First-principles data

DFT (r2SCAN) run on VCu2NaSe4 (space group P-42m) finished: net magnetization = 0.00 μ_B/atom
DFT (r2SCAN) run on MnFeCoNi5 (space group Pmmm) finished: net magnetization = 1.43 μ_B/atom
hybrid DFT (HSE06) run on AlCrB2O6 (space group R-3) finished: net magnetization = 0.30 μ_B/atom
DFT (r2SCAN) run on Mo2YNaO8 (space group P422) finished: net magnetization = 0.00 μ_B/atom
rev-vdW-DF2 run on AgAs4O6Br (space group R3m) finished: net magnetization = 0.00 μ_B/atom
DFT (r2SCAN) run on TaO2Br (space group Cmcm) finished: net magnetization = 0.00 μ_B/atom
DFT (r2SCAN) run on ReBaO3 (space group P6_3/mmc) finished: net magnetization = 0.00 μ_B/atom
DFT (r2SCAN) run on Tl3Ho5 (space group Pnma) (remark: 4f moments left out) finished: net magnetization = 0.00 μ_B/atom